Calculated properties

Compound & System & Theory & Remark & Result \\
\hline
rutile TiO2 with 1 C for Ti in 8 formula units & stress-free, space group Cm, the ideal rutile cell's axes a ≤ b & DFT (LDA) & not checked against measurements; undoped rutile TiO2 comes out much too soft; includes local shifts around the defects & mean polar displacement of Ti along a 0.025 Å; mean polar displacement of Ti along b 0.028 Å; mean polar displacement of Ti along c 0.000 Å \\
(Y, Al) co-substituted perovskite SrTiO$_{3}$ (3 Y on Sr sites and 3 Al on Ti sites per 8 formula units) & one quasi-random cell, stress-free, space group P1, pseudocubic axes a ≤ b ≤ c & r2SCAN+rVV10 & not checked against measurements; omits the quantum motion that keeps real SrTiO3 non-polar; includes local shifts around the defects & mean polar displacement of Ti along a 0.004 Å; mean polar displacement of Ti along b 0.031 Å; mean polar displacement of Ti along c 0.027 Å \\
Hf-substituted perovskite SrTiO$_{3}$ (1 Hf on Ti sites per 4 formula units) & (001) film at -3% biaxial strain, space group P4, pseudocubic axes a ≤ b & DFT (LDA) & not checked against measurements; for one orientation of the dopants; omits the quantum motion that keeps real SrTiO3 non-polar; includes local shifts around the defects & mean polar displacement of Ti along a 0.000 Å; mean polar displacement of Ti along b 0.000 Å; mean polar displacement of Ti along c 0.106 Å \\
a (110) superlattice of rutile TiO2 and SnO2 & 1 and 3 cation planes in turn, stress-free, space group Pm, the ideal rutile cell's axes a ≤ b & DFT-PBEsol & not checked against measurements; undoped rutile TiO2 comes out much too soft & mean polar displacement of Ti along a 0.141 Å; mean polar displacement of Ti along b 0.141 Å; mean polar displacement of Ti along c 0.055 Å; ionic polarization from formal charges 9.9 μC/cm² \\
rutile-type TiO$_{2}$ with 2 substitutional Al on the Ti sublattice and 1 vacancy on the O sublattice per 8-formula-unit cell & lowest arrangement found, (101) film clamped to the lattice of RuO2, space group P1, the ideal rutile cell's axes & DFT (LDA) & not checked against measurements; undoped rutile TiO2 comes out much too soft; includes local shifts around the defects & mean polar displacement of Ti along a 0.031 Å; mean polar displacement of Ti along b 0.028 Å; mean polar displacement of Ti along c 0.041 Å; ionic polarization from formal charges 10.8 μC/cm² \\
SrTiO$_{3}$ perovskite & (110) film clamped to the lattice of SrMoO3, space group P1, pseudocubic axes a ≤ b & r2SCAN+rVV10 & not checked against measurements; its symmetry isn't settled; omits the quantum motion that keeps real SrTiO3 non-polar & mean polar displacement of Ti along a 0.058 Å; mean polar displacement of Ti along b 0.061 Å; mean polar displacement of Ti along c 0.096 Å \\
anatase TiO2 with 1 Mg for Ti and 1 O vacancy in 12 formula units & lowest arrangement found, stress-free, space group P1, the ideal anatase cell's axes a ≤ b & r2SCAN+rVV10 & not checked against measurements; an anion lies between two sites, so this means little; includes local shifts around the defects & mean polar displacement of Ti along a 0.005 Å; mean polar displacement of Ti along b 0.071 Å; mean polar displacement of Ti along c 0.051 Å; ionic polarization from formal charges 13.9 μC/cm² \\
anatase TiO$_{2}$ co-doped with 1 Ga substituting for Ti and 1 interstitial Li per 16 formula units & lowest arrangement found, stress-free, space group C2, the ideal anatase cell's axes a ≤ b & DFT-PBEsol & not checked against measurements; includes local shifts around the defects & mean polar displacement of Ti along a 0.003 Å; mean polar displacement of Ti along b 0.003 Å; mean polar displacement of Ti along c 0.000 Å; ionic polarization from formal charges 0.3 μC/cm² \\
Ca-substituted perovskite SrTiO$_{3}$ (4 Ca on Sr sites per 8 formula units) & one quasi-random cell, (001) film clamped to the lattice of SrRuO3, space group Pm, pseudocubic axes a ≤ b & DFT-PBEsol & not checked against measurements; the perovskite cell's tilts and polarity may come from its cation order; for one orientation of the dopants; omits the quantum motion that keeps real SrTiO3 non-polar; includes local shifts around the defects & mean polar displacement of Ti along a 0.156 Å; mean polar displacement of Ti along b 0.082 Å; mean polar displacement of Ti along c 0.000 Å \\
(Ta, N) co-substituted perovskite SrTiO$_{3}$ (1 Ta on Ti sites and 1 N on O sites per 8 formula units) & lowest arrangement found, stress-free, space group P1, pseudocubic axes a ≤ b ≤ c & r2SCAN+rVV10 & not checked against measurements; omits the quantum motion that keeps real SrTiO3 non-polar; includes local shifts around the defects & mean polar displacement of Ti along a 0.026 Å; mean polar displacement of Ti along b 0.032 Å; mean polar displacement of Ti along c 0.066 Å \\
Zr-substituted anatase TiO$_{2}$ (3 Zr on Ti sites per 8 formula units) & one quasi-random cell, stress-free, space group P2, the ideal anatase cell's axes a ≤ b & DFT-PBEsol & not checked against measurements; includes local shifts around the defects & mean polar displacement of Ti along a 0.016 Å; mean polar displacement of Ti along b 0.016 Å; mean polar displacement of Ti along c 0.000 Å \\
RP-structured Ca$_{3}$Ti$_{2}$O$_{7}$ & stress-free, space group Cmc21, the ideal Ruddlesden-Popper cell's axes a ≤ b & DFT-PBEsol & not checked against measurements & mean polar displacement of Ti along a 0.053 Å; mean polar displacement of Ti along b 0.053 Å; mean polar displacement of Ti along c 0.000 Å \\
periodic (111) heterostructure of alternating SrTiO$_{3}$ and LaAlO$_{3}$ perovskite layers & 3 and 1 cation planes in turn, stress-free, space group P1, pseudocubic axes a ≤ b ≤ c & DFT (LDA) & not checked against measurements; omits the quantum motion that keeps real SrTiO3 non-polar & mean polar displacement of Ti along a 0.022 Å; mean polar displacement of Ti along b 0.015 Å; mean polar displacement of Ti along c 0.017 Å \\
a (100) superlattice of rutile TiO2 and HfO2 & 1 and 3 cation planes in turn, stress-free, space group P2, the ideal rutile cell's axes & DFT (LDA) & not checked against measurements; undoped rutile TiO2 comes out much too soft & mean polar displacement of Ti along a 0.000 Å; mean polar displacement of Ti along b 0.000 Å; mean polar displacement of Ti along c 0.248 Å; ionic polarization from formal charges 11.9 μC/cm² \\
rutile TiO2 with 1 Lu for Ti and 1 F for O in 8 formula units & lowest arrangement found, stress-free, space group Imm2, the ideal rutile cell's axes a ≤ b & DFT-PBEsol & not checked against measurements; undoped rutile TiO2 comes out much too soft; includes local shifts around the defects & mean polar displacement of Ti along a 0.028 Å; mean polar displacement of Ti along b 0.028 Å; mean polar displacement of Ti along c 0.000 Å; ionic polarization from formal charges 5.6 μC/cm² \\
Sn-substituted perovskite BaTiO$_{3}$ (1 Sn on Ti sites per 8 formula units) & stress-free, space group R3m, pseudocubic axes a ≤ b ≤ c & DFT (LDA) & not checked against measurements; includes local shifts around the defects & mean polar displacement of Ti along a 0.076 Å; mean polar displacement of Ti along b 0.076 Å; mean polar displacement of Ti along c 0.076 Å \\